[DFT-r2SCAN] SrNbO2N [Ima2]: pressure derivative of the band gap = 10.1 meV/GPa, calculated hydrostatic deformation potential of the gap (dE_g/dlnV) = -1.69 eV, calculated volume deformation potential of the minimum direct band gap = -2.19 eV, bulk modulus B = 167 GPa
[r²SCAN+U] La3Mo2O10 [P1]: pressure derivative of the band gap = -16.0 meV/GPa, calculated hydrostatic deformation potential of the gap (dE_g/dlnV) = 1.48 eV, calculated volume deformation potential of the minimum direct band gap = 1.23 eV, volume dependence of the magnetic moment, ∂ln m/∂ln V = 0.02, bulk modulus B = 92.6 GPa
[r²SCAN+rVV10] C20H24F6N6O2Si [P-1]: pressure derivative of the band gap = -59.1 meV/GPa, calculated hydrostatic deformation potential of the gap (dE_g/dlnV) = 1.05 eV, calculated volume deformation potential of the minimum direct band gap = 0.85 eV, bulk modulus B = 17.8 GPa
[DFT-r2SCAN] Cu2In2SeS3 [C2]: pressure derivative of the band gap = 40.5 meV/GPa, calculated hydrostatic deformation potential of the gap (dE_g/dlnV) = -2.85 eV, calculated volume deformation potential of the minimum direct band gap = -2.85 eV, bulk modulus B = 70.3 GPa
[DFT-r2SCAN] TaO2 [I41/a]: pressure derivative of the band gap = -1.9 meV/GPa, calculated hydrostatic deformation potential of the gap (dE_g/dlnV) = 0.48 eV, calculated volume deformation potential of the minimum direct band gap = 2.02 eV, bulk modulus B = 252 GPa
[DFT-r2SCAN] Mg2SeS [I-42d]: pressure derivative of the band gap = 91.5 meV/GPa, calculated hydrostatic deformation potential of the gap (dE_g/dlnV) = -5.00 eV, calculated volume deformation potential of the minimum direct band gap = -5.00 eV, bulk modulus B = 54.6 GPa
[r²SCAN+U] MnIn2F4 [I4/mmm]: pressure derivative of the band gap = -23.7 meV/GPa, calculated hydrostatic deformation potential of the gap (dE_g/dlnV) = 1.22 eV, calculated volume deformation potential of the minimum direct band gap = 0.96 eV, volume dependence of the magnetic moment, ∂ln m/∂ln V = 0.04, bulk modulus B = 51.5 GPa
[r²SCAN+rVV10] C10H8N2S [P-1]: pressure derivative of the band gap = -130 meV/GPa, calculated hydrostatic deformation potential of the gap (dE_g/dlnV) = 1.58 eV, calculated volume deformation potential of the minimum direct band gap = 0.99 eV, bulk modulus B = 12.2 GPa
[DFT-r2SCAN] HgRb2F4 [I4/mmm]: pressure derivative of the band gap = -75.3 meV/GPa, calculated hydrostatic deformation potential of the gap (dE_g/dlnV) = 2.85 eV, calculated volume deformation potential of the minimum direct band gap = -1.05 eV, bulk modulus B = 37.8 GPa
[DFT-r2SCAN] NaCs2AsO4 [P2_1/m]: pressure derivative of the band gap = 135 meV/GPa, calculated hydrostatic deformation potential of the gap (dE_g/dlnV) = -4.88 eV, calculated volume deformation potential of the minimum direct band gap = -4.98 eV, bulk modulus B = 36.3 GPa
[DFT-r2SCAN] Cu3Ga2Se6O18 [P2_1/c]: pressure derivative of the band gap = 18.0 meV/GPa, calculated hydrostatic deformation potential of the gap (dE_g/dlnV) = -1.04 eV, calculated volume deformation potential of the minimum direct band gap = -1.04 eV, volume dependence of the magnetic moment, ∂ln m/∂ln V = 0.00, bulk modulus B = 58.0 GPa
[r²SCAN+rVV10] SnInAgSe4 [I-4]: pressure derivative of the band gap = -24.4 meV/GPa, calculated hydrostatic deformation potential of the gap (dE_g/dlnV) = 0.80 eV, calculated volume deformation potential of the minimum direct band gap = 0.80 eV, bulk modulus B = 32.9 GPa
[r²SCAN+U] Cr(BF4)2 [C2/c]: pressure derivative of the band gap = -121 meV/GPa, calculated hydrostatic deformation potential of the gap (dE_g/dlnV) = 1.86 eV, calculated volume deformation potential of the minimum direct band gap = 1.75 eV, volume dependence of the magnetic moment, ∂ln m/∂ln V = 0.01, bulk modulus B = 15.3 GPa
[DFT-r2SCAN] Ag2CuMgF6 [P21/c]: pressure derivative of the band gap = -7.1 meV/GPa, calculated hydrostatic deformation potential of the gap (dE_g/dlnV) = 0.67 eV, calculated volume deformation potential of the minimum direct band gap = 0.69 eV, volume dependence of the magnetic moment, ∂ln m/∂ln V = -0.01, bulk modulus B = 93.6 GPa
[r²SCAN+U] RuCoSrO5 [C2/c]: pressure derivative of the band gap = -25.9 meV/GPa, calculated hydrostatic deformation potential of the gap (dE_g/dlnV) = 2.78 eV, calculated volume deformation potential of the minimum direct band gap = -0.76 eV, volume dependence of the magnetic moment, ∂ln m/∂ln V = 0.12, bulk modulus B = 108 GPa
[r²SCAN+rVV10] C24H26Co [P-1]: pressure derivative of the band gap = -152 meV/GPa, calculated hydrostatic deformation potential of the gap (dE_g/dlnV) = 1.43 eV, calculated volume deformation potential of the minimum direct band gap = 0.32 eV, bulk modulus B = 9.4 GPa
[r²SCAN+rVV10] C14H12CdN4O5S2 [C2/c]: pressure derivative of the band gap = 7.1 meV/GPa, calculated hydrostatic deformation potential of the gap (dE_g/dlnV) = -0.11 eV, bulk modulus B = 15.6 GPa
[r²SCAN+U] CeLiO2 [P2_1/c]: pressure derivative of the band gap = -38.9 meV/GPa, calculated hydrostatic deformation potential of the gap (dE_g/dlnV) = 4.13 eV, calculated volume deformation potential of the minimum direct band gap = 4.53 eV, volume dependence of the magnetic moment, ∂ln m/∂ln V = 0.06, bulk modulus B = 106 GPa
[r²SCAN+rVV10] Rb2YbCdAs2 [P-4m2]: pressure derivative of the band gap = 30.3 meV/GPa, calculated hydrostatic deformation potential of the gap (dE_g/dlnV) = -0.84 eV, calculated volume deformation potential of the minimum direct band gap = -0.96 eV, bulk modulus B = 27.8 GPa
[DFT-r2SCAN] Y4O(NO3)(OH)9 [P21]: pressure derivative of the band gap = -51.2 meV/GPa, calculated hydrostatic deformation potential of the gap (dE_g/dlnV) = 3.58 eV, calculated volume deformation potential of the minimum direct band gap = 3.40 eV, bulk modulus B = 69.9 GPa
[DFT-r2SCAN] Lu5Gd3O12 [P1]: pressure derivative of the band gap = 8.8 meV/GPa, calculated hydrostatic deformation potential of the gap (dE_g/dlnV) = -1.36 eV, calculated volume deformation potential of the minimum direct band gap = -1.53 eV, volume dependence of the magnetic moment, ∂ln m/∂ln V = 0.02, bulk modulus B = 154 GPa
[r²SCAN+rVV10] Cu2CdSnTe3S [Cm]: pressure derivative of the band gap = 22.5 meV/GPa, calculated hydrostatic deformation potential of the gap (dE_g/dlnV) = -1.27 eV, calculated volume deformation potential of the minimum direct band gap = -2.27 eV, bulk modulus B = 56.3 GPa
[r²SCAN+rVV10] lizardite Mg3Si2O9H4 [P6_3cm]: pressure derivative of the band gap = 20.1 meV/GPa, calculated hydrostatic deformation potential of the gap (dE_g/dlnV) = -1.35 eV, calculated volume deformation potential of the minimum direct band gap = -1.35 eV, bulk modulus B = 67.2 GPa
[r²SCAN+U] MnZn2MgO4 [I-42m]: pressure derivative of the band gap = 6.2 meV/GPa, calculated hydrostatic deformation potential of the gap (dE_g/dlnV) = -0.85 eV, calculated volume deformation potential of the minimum direct band gap = -1.10 eV, volume dependence of the magnetic moment, ∂ln m/∂ln V = 0.03, bulk modulus B = 136 GPa